Y₃Sc₂InN₆ [C2/m, monoclinic], point defect La_Y (site 1 of 2), 1 out of 9 by HSE06 (remark: doubtful: the cells may differ in a second way, such as a distortion that only some of them made, so their differences needn't come from the stated change) => substitution energy E_sub 1.85 eV
cobalt arsenide sulfide [Pmn2₁, orthorhombic], point defect Se_S, 1 out of 8 by r²SCAN => substitution energy E_sub 0.47 eV
double perovskite Sr₂CaWO₆ [P2₁/c, monoclinic], point defect S_O (site 1 of 3), 1 out of 24 by BLYP (remark: doubtful: it includes the strain energy of another functional's geometry) => substitution energy E_sub 3.76 eV
NiAs-type titanium(II) selenide [P6₃/mmc, hexagonal], point defect In_Ti, 1 out of 18 by MACE-MPA-0 (machine-learned potential) => substitution energy E_sub 2.80 eV
TiMoC [R3m, rhombohedral], point defect B_C (site 2 of 2), 1 out of 8 by r²SCAN => substitution energy E_sub 0.70 eV
Sc₄RhPd₂Ga [R3̄m, rhombohedral], point defect Ag_Pd, 1 out of 8 by r²SCAN+SOC => substitution energy E_sub 1.24 eV
rock-salt zirconium(IV) carbide, point defect Mn_Zr, 1 out of 16 by r²SCAN => substitution energy E_sub 3.74 eV
Zr₂PtSi₂ [P4/mbm, tetragonal], point defect Cu_Pt, 1 out of 6 by PBEsol => substitution energy E_sub 1.85 eV
Ti2GaC MAX phase [P63/mmc], Sc substituting for Ti, 1 in 16 by r²SCAN => substitution energy E_sub 0.55 eV
lead tetraborate [Pmn2₁, orthorhombic], point defect In_Pb, 1 out of 4 by LDA (remark: doubtful: it includes the strain energy of another functional's geometry) => substitution energy E_sub 1.39 eV
hexagonal mercury monoxide, point defect Pb_Hg, 1 out of 12 by r²SCAN (remark: doubtful: it includes the strain energy of another functional's geometry) => substitution energy E_sub -1.15 eV
Hf2Ti3Al2C3 [R-3m], Ta substituting for Ti (3-fold site), 1 in 12 by r²SCAN+SOC (remark: doubtful: it includes the strain energy of another functional's geometry) => substitution energy E_sub 0.11 eV